DFT results

DFT-r2SCAN gives Ti₆O₁₁ (No. 12) a bulk modulus of 92 GPa.